Compound  Case  Functional  Remark  Result
bare Cu(111) versus amorphous Si3N4 with 4.3 F and 4.3 NH per nm²  initial uptake of tetrakis(tert-butoxo)hafnium with no inhibitor, precursor at 10 Pa  transition-state theory on rev-vdW-DF2//r²SCAN+rVV10 (no better than guessing on published processes)  this method missed its lab check on sticking probabilities; first steps on ideal surfaces, not a film's selectivity; one patch of a glass that a learned potential made; the limits are for a further step that takes 1 s or no time; the slab has a lower form; this approach missed its lab check on selectivity  lower limit of the log₁₀ uptake-rate ratio, Cu(111) to fluorinated Si3N4, at 250 °C -1.5; lower limit of the log₁₀ uptake-rate ratio, Cu(111) to fluorinated Si3N4, at 350 °C -2.9; upper limit of log10 of the uptake rate on Cu(111) over that on fluorinated Si3N4 at 250 °C 1.4; upper limit of log10 of the uptake rate on Cu(111) over that on fluorinated Si3N4 at 350 °C 1.3
amorphous HfO2 surface bearing 6.7 OH groups per nm²  H2O adsorbed on a full inhibitor layer of CF3COOH (bound by CF3COOH + OH* → C2O2F3* + H2O; 4.2 per nm²), surface cell area 1.19 nm²  transition-state theory on HSE06-D3(BJ)//r²SCAN+rVV10  r2SCAN+rVV10 missed its lab check on layers' densities and losses; one patch of a glass that a learned potential made  activation energy of non-dissociative desorption at 250 °C (Arrhenius) 1.02 eV; 150 °C rate constant for desorption as the intact molecule, as log10(k/s⁻¹) 4.4; 250 °C rate constant for desorption as the intact molecule, as log10(k/s⁻¹) 6.7; 350 °C rate constant for desorption as the intact molecule, as log10(k/s⁻¹) 8.3; 450 °C rate constant for desorption as the intact molecule, as log10(k/s⁻¹) 9.4
bare ruthenium(0001)  triisobutylaluminium adsorbed on a full inhibitor layer of aniline (bound by aniline → C6H6N* + ½ H2; 1.9 per nm²), surface cell area 1.57 nm²  r²SCAN+rVV10  not checked against measurements  molecular adsorption energy (negative if bound) -1.98 eV
bare molybdenum(110)  reaction [C3H4F3S]* + MoCl5 → Cl* + [C3H4F3S]MoCl4 at a full inhibitor layer of CF3C2H4SH (bound by CF3C2H4SH → C3H4SF3* + ½ H2; 5.9 per nm²), at a gas pressure of 10 Pa, in a 1.54 nm² simulation cell  transition-state theory on rev-vdW-DF2//r²SCAN+rVV10  not checked against measurements; a structure isn't fully relaxed; from a constrained structure, not a true saddle; the final products' energy is unknown; the top may be a constrained point on the way into the layer; with estimated vibrations  base-10 logarithm of the per-site net rate in s⁻¹ at 250 °C, assuming no competing reactions -49.5; base-10 logarithm of the per-site net rate in s⁻¹ at 400 °C, assuming no competing reactions -38.6; base-10 logarithm of the per-site net rate in s⁻¹ at 550 °C, assuming no competing reactions -31.7
Si0.5Ge0.5(100)-(2×1), with one H on each dimer atom  reaction Si-H* + MoCl5 → Si-MoCl4* + HCl, 1.22 nm² cell  r²SCAN+rVV10  one random arrangement of the alloy  Mo–Si bond length of the newly formed bond in the product 2.47 Å
bare tungsten(110)  reaction HfCl4 → HfCl3* + Cl* at a full inhibitor layer of (3-aminopropyl)triethoxysilane (bound by APTES → SiC7H18NO2* + C2H5O*; 1.3 per nm²), at a gas pressure of 10 Pa, in a 1.48 nm² simulation cell  transition-state theory on r²SCAN+rVV10  not checked against measurements; from a constrained structure, not a true saddle; the inhibitors move aside, over an unknown barrier; the product can fall back, so it assumes a further step that takes 1 s; the reference layer relaxed to a lower form; the top may be a constrained point on the way into the layer; with estimated vibrations  base-10 logarithm of the per-site net rate in s⁻¹ at 150 °C, assuming no competing reactions -0.3; base-10 logarithm of the per-site net rate in s⁻¹ at 250 °C, assuming no competing reactions -0.5; base-10 logarithm of the per-site net rate in s⁻¹ at 350 °C, assuming no competing reactions -1.4
pristine (100) surface of TiN  reaction [C4H9S]* + SiH3(NSi2H6) → NSi2H6* + [C4H9S]SiH3 at a full inhibitor layer of butanethiol (bound by BuSH → C4H9S* + ½ H2; 5.6 per nm²), at a gas pressure of 10 Pa, in a 1.78 nm² simulation cell  transition-state theory on rev-vdW-DF2//r²SCAN+rVV10  not checked against measurements; from a constrained structure, not a true saddle; the reference layer relaxed to a lower form; with estimated vibrations  Arrhenius activation energy of the surface reaction starting from the adsorbed state at 250 °C 4.67 eV; log10(k/s⁻¹) from the adsorbed state at 250 °C -36.5; base-10 logarithm of the reactive sticking coefficient, 250 °C -50.7
bare Cu(111)  reaction AlEt3 → AlEt2* + Et* (AlEt3 = triethylaluminium) at a full inhibitor layer of butanethiol (bound by BuSH → C4H9S* + ½ H2; 6.1 per nm²), 1.48 nm² cell  optB88-vdW//r²SCAN+rVV10  not checked against measurements; a surface atom is drawn up, over an unknown barrier; includes a rearrangement of the surface; the inhibitors move aside, over an unknown barrier  reaction energy with the products still adsorbed, referenced to the separated reactants 1.09 eV
amorphous Si3N4 surface with 4.3 NH2 nm⁻² and 4.3 NH nm⁻²  reaction N-H* + Hf(NMe2)4 → N-Hf(NMe2)3* + HNMe2 (Hf(NMe2)4 = tetrakis(dimethylamido)hafnium) at a full inhibitor layer of 1,2-ethanedithiol (bound by ethanedithiol + NH2* → C2H5S2* + NH3; 3.4 per nm²), surface cell area 1.16 nm²  HSE06-D3(BJ)//r²SCAN+rVV10  not checked against measurements; its edge-sharing tetrahedra may be unusually reactive; one patch of a glass that a learned potential made; the reference layer relaxed to a lower form; the slab has a lower form  reaction energy with the products still adsorbed, referenced to the separated reactants 0.97 eV
dried non-crystalline SiO2 featuring exposed, strained Si sites and free OH groups at an areal density of 1.4 nm⁻²  reaction Ru(EtCp)2 → RuC14H17* + H* (Ru(EtCp)2 = bis(ethylcyclopentadienyl)ruthenium) at a full inhibitor layer of aniline (bound by aniline → C6H6N* + H*; 1.4 per nm²), less one molecule per cell,, surface cell area 1.45 nm²  optB88-vdW//r²SCAN+rVV10  not checked against measurements; an unconfirmed saddle; crowded by its periodic images; one patch of a glass that a learned potential made; the slab has a lower form  activation barrier relative to the adsorbed state 0.72 eV
clean tungsten-terminated WC(0001)  reaction Hf(NMe2)4 → C8H23HfN4* + H* (by C-H scission; Hf(NMe2)4 = tetrakis(dimethylamido)hafnium) at a full inhibitor layer of (dimethylamino)trimethylsilane (bound by SiMe3(NMe2) → SiC4H12N* + CH3*; 1.1 per nm²), surface cell area 0.88 nm²  r²SCAN+rVV10  not checked against measurements; other bonds change too  reaction energy with the products still adsorbed, referenced to the separated reactants -1.24 eV
amorphous MoO3 with 4.1 OH per nm² (a model of molybdenum's native oxide), carrying the product of O-H* + Ru(EtCp)(NC4H4) → O-Ru(EtCp)* + pyrrole  reaction Ru(EtCp)* + H2 → RuH* + EtCpH, 1.46 nm² cell  r²SCAN+rVV10  not checked against measurements; its electronic state is in doubt; one patch of a glass that a learned potential made; the precursor's own reaction is doubtful  ΔE, separated reactants → separated products 2.62 eV
amorphous Ta2O5 with 4.7 OH per nm², functionalized by Mo(C6H6)2 through O-H* + Mo(C6H6)2 → O-Mo(C6H6)(C6H6·H)*  H2 adsorbed, surface cell area 1.27 nm²  r²SCAN+rVV10  not checked against measurements; one patch of a glass that a learned potential made; the slab has a lower form  molecular adsorption energy (negative if bound) -0.07 eV
amorphous TiO2 surface bearing 4.1 OH groups per nm²  reaction O-[C5H13O2Si]* + HfCl4 → O-HfCl3* + [C5H13O2Si]Cl* at a full inhibitor layer of trimethoxy(propyl)silane (bound by Si(nPr)(OMe)3 + H* → SiC5H13O2* + CH4O; 2.0 per nm²), at a gas pressure of 10 Pa, in a 1.46 nm² simulation cell  transition-state theory on rev-vdW-DF2//r²SCAN+rVV10  not checked against measurements; from a constrained structure, not a true saddle; one patch of a glass that a learned potential made; the top may be a constrained point on the way into the layer; with estimated vibrations  log10(k/s⁻¹) from the adsorbed state at 250 °C 4.1
Si(100)-(2×1) with one Si–NH2 and one Si–H per dimer and all Si–NH2 sites along the same edge of the row  reaction Ru(dmbd)(CO)3 → Ru(dmbd)(CO)2* + CO (Ru(dmbd)(CO)3 = tricarbonyl(2,3-dimethylbutadiene)ruthenium), at a gas pressure of 10 Pa, in a 1.18 nm² simulation cell  transition-state theory on optB88-vdW//r²SCAN+rVV10  r2SCAN+rVV10 missed its lab check on sticking probabilities  Arrhenius activation energy of the surface reaction starting from the adsorbed state at 250 °C 1.53 eV; log10(k/s⁻¹) from the adsorbed state at 250 °C -1.6; common logarithm of the rate coefficient for the reverse process (per second) at 250 °C 8.4; base-10 logarithm of the reactive sticking coefficient, 250 °C -13.1
hydroxylated m-ZrO2(-111) with 4.5 bridging OH/nm²  tricarbonyl(cycloheptatriene)molybdenum adsorbed, surface cell area 1.33 nm²  r²SCAN+rVV10  a lower, reacted state exists; includes a rearrangement of the surface  Δμz of the cell on adsorption, with z along the outward normal and positive meaning positive end outward 0.49 e Å; zero-point energy correction to the adsorption energy 0.04 eV; ΔS_ads^harm at 250 °C, 1 bar -204 J/(mol K)